First-principles data

| formula | space group | theory | result |
|---|---|---|---|
| La-Zn-Ga compound LaZnGa | Ima2, no. 46 | PET-OMat-S (machine-learned potential) | G_Hill 35.06 GPa; Young's modulus (Voigt–Reuss–Hill average) 85.73 GPa; energy relative to the Imm2 phase 8.24 meV per atom; νH 0.223; polycrystalline longitudinal sound velocity 3.853 km s⁻¹; shear sound speed (polycrystalline) 2.301 km s⁻¹ |
| ordered Ta2.5Nb1.5N3 | C2/m, no. 12 | PET-OMat-S (machine-learned potential) | G_Hill 143.8 GPa; Young's modulus (Voigt–Reuss–Hill average) 369.4 GPa; νH 0.284; polycrystalline longitudinal sound velocity 6.190 km s⁻¹; shear sound speed (polycrystalline) 3.397 km s⁻¹; Debye temperature from elastic constants 491.6 K |